* reaction Hf(N(CH3)2)4(NH3)* → Hf(N(CH3)2)4(NH2)* + H* on Hf/N-terminated HfN(100): rev-vdW-DF2 (remark: further bonds break past the saddle) N-H bond length in the transition state (breaking bond) 1.53 Å, ν_imag of the transition state (magnitude, slab frozen) 873 cm^-1, net Bader charge of the adsorbate at the transition state -1.03 e, ZPE(TS) − ZPE(reactant state) -0.24 eV